DFT results

With DFT-HSE06, we obtain for Zn6RuFe (Cmcm, orthorhombic) (remark: not the ground state) a near-Fermi-level density of states (DOS, window half-width ≈ 0.4 eV) of 0.175 states/eV per atom, a spin polarisation in the vicinity of the Fermi level of -8.58 % and a largest atomic spin magnetic moment of 2.600 μ_B. Calculations on cadmium replacing aluminum in AlCu4 (P213, cubic) (site fraction 1/8) with DFT-HSE06 yield a near-Fermi-level density of states (DOS, window half-width ≈ 0.4 eV) of 0.235 states/eV per atom. With DFT-HSE06, we obtain for the neutral lanthanum self-interstitial in AuLaSi (P63/mmc, hexagonal) (cell size N_atoms = 24) a near-Fermi-level density of states (DOS, window half-width ≈ 0.4 eV) of 0.371 states/eV per atom. With DFT-PBEsol, we obtain for Sn4Pd3 (P-1, triclinic) a near-Fermi-level density of states (DOS, window half-width ≈ 0.4 eV) of 0.386 states/eV per atom.